{"compound": "Al3AsIn2P4(100) surface", "space_group": "Imm2, #44", "system": "8.0 Å film", "method": "PBE", "remark": "doubtful: it includes the strain energy of another functional's geometry", "surface energy [J/m²]": 0.72}
{"compound": "tin(IV) fluoride", "space_group": "I4/mmm, #139", "method": "B3LYP", "theoretical widest gap near the Fermi level [eV]": 5.822, "theoretical gap between filled and empty levels [eV]": 5.822}
{"compound": "ordered TaW0.5Mo1.5", "space_group": "Amm2, #38", "method": "PET-MAD-S 1.6 (machine-learned potential)", "formation energy [eV per atom]": -0.06}
{"compound": "GeN4O2Si2Ti", "space_group": "P1, #1", "method": "MACE-MPA-0+D3(BJ) (machine-learned potential)", "bulk modulus [GPa]": 56}